r2SCAN ΔSCF on r2SCAN+rVV10 geometries gives an O atom (in C2CoNO3; bonded to N) of the adsorbed product of the step Co(CO)3(NO) → Co(CO)2(NO)* + CO on hydroxylated monoclinic HfO2 (-111) facet with 2.3 terminal OH and 2.3 μ-OH groups per nm² (coverage 0.76 per nm²) (remark: not checked against measurements; the product may have lower forms) an O 1s binding-energy shift excluding final-state relaxation, relative to O bound to N in gaseous Co(CO)3(NO) of -0.72 eV.

r2SCAN ΔSCF on r2SCAN+rVV10 geometries gives an O atom (bonded to Mo; accepting an H bond from N; one of 2 alike) of intact adsorbed MoO2Cl2 on (NH2 + H)/GaN(10-10) (one Ga-NH2 bond per top Ga, one N-H bond per top N) (coverage 1.01 per nm²) (remark: not checked against measurements) an O 1s binding-energy shift excluding final-state relaxation, relative to O bound to Mo in gaseous MoO2Cl2 of -2.11 eV.